{"formula": "diamond (C)", "case": "Li(C) center, charge -1, spin 1, about Cs symmetry, nucleus: C with 3 C at 1.47 to 1.50 Å and 1 Li at 1.71 Å, 2.84 Å from the atom with the most spin", "xc": "HSE06 hybrid DFT", "carbon-13 contact hyperfine coupling [MHz]": 34.0, "axial component b of the carbon-13 hyperfine tensor (A∥ = a + 2b) [MHz]": 16.4, "local spin population from Voronoi analysis [electrons]": 0.259, "s-orbital spin population in the atom's PAW sphere [electrons]": 0.015, "net p-electron spin within the atom's projector augmented-wave sphere [electrons]": 0.174}
{"formula": "4H-SiC", "sg": "P63mc", "case": "Mg(Si)-Ti(Si) associate, 4H polytype, charge -1, spin 1/2, on the quasi-cubic site of Si and the quasi-cubic site of Si, about C1 symmetry, nucleus: C with 3 Si at 1.81 to 1.82 Å and 1 Mg at 2.07 Å, 3.47 Å from the atom with the most spin", "xc": "r²SCAN on HSE06 geometries", "remark": "in a test radical the isotropic part was over 25% off the all-electron value", "carbon-13 contact hyperfine coupling [MHz]": 5.49, "axial component b of the carbon-13 hyperfine tensor (A∥ = a + 2b) [MHz]": 4.31}